3R-MoTe2, ultrathin sheet, N = 2 layers / rev-vdW-DF2 / average nearest-neighbour interatomic distance 2.737 Å / thickness excluding van der Waals radii 10.71 Å / average layer spacing d_avg 7.080 Å
SnGe2SeTe2 in P3m1, (11-20) surface, 8.4 Å film / DFT-PBEsol / average nearest-neighbour interatomic distance 2.709 Å / z_max − z_min of the slab's atomic positions 6.552 Å / shortest interatomic distance d_min 2.586 Å
TaNbCN in R3m, (11-20)-oriented surface, 4.7-Å-thick slab / DFT-PBEsol / average nearest-neighbour interatomic distance 2.130 Å / z_max − z_min of the slab's atomic positions 3.177 Å / shortest interatomic distance d_min 2.066 Å
BaCa2S3 in P-3m1, (11-20)-oriented surface, 8.3-Å-thick slab / DFT-PBEsol / average nearest-neighbour interatomic distance 2.770 Å / z_max − z_min of the slab's atomic positions 6.611 Å / shortest interatomic distance d_min 2.695 Å
NbAs2 in C2/m, (100) surface, 8.1 Å film / DFT-PBEsol / average nearest-neighbour interatomic distance 2.613 Å / z_max − z_min of the slab's atomic positions 6.356 Å / shortest interatomic distance d_min 2.566 Å
NiAu in R-3m, (10-10)-oriented surface, 4.9-Å-thick slab / DFT-PBE / average nearest-neighbour interatomic distance 2.496 Å / z_max − z_min of the slab's atomic positions 4.318 Å / shortest interatomic distance d_min 2.376 Å
LiInTe2 in P3m1, (11-20)-oriented surface, 6.8-Å-thick slab / DFT-PBEsol / average nearest-neighbour interatomic distance 2.697 Å / z_max − z_min of the slab's atomic positions 5.150 Å / shortest interatomic distance d_min 2.632 Å
CoAgAl2 in P4mm, (110)-oriented surface, 9.0-Å-thick slab / DFT-PBEsol / average nearest-neighbour interatomic distance 2.473 Å / z_max − z_min of the slab's atomic positions 7.073 Å / shortest interatomic distance d_min 2.351 Å
Ru2Pt in Immm, (001)-oriented surface, 12.2-Å-thick slab / DFT-PBEsol / average nearest-neighbour interatomic distance 2.617 Å / z_max − z_min of the slab's atomic positions 10.53 Å / shortest interatomic distance d_min 2.594 Å
CsGaSe3 in P21/c, (010) surface, 6.4 Å film / DFT-PBEsol / average nearest-neighbour interatomic distance 2.620 Å / z_max − z_min of the slab's atomic positions 4.567 Å / shortest interatomic distance d_min 2.377 Å
rutile TiO2 in P4_2/mnm, (110)-oriented surface, 9.7-Å-thick slab / DFT-PBEsol / average nearest-neighbour interatomic distance 1.881 Å / z_max − z_min of the slab's atomic positions 8.914 Å / shortest interatomic distance d_min 1.824 Å
Li2MgPb in P6_3/mmc, (0001)-oriented surface, 8.6-Å-thick slab / DFT-PBEsol / average nearest-neighbour interatomic distance 2.843 Å / z_max − z_min of the slab's atomic positions 6.689 Å / shortest interatomic distance d_min 2.798 Å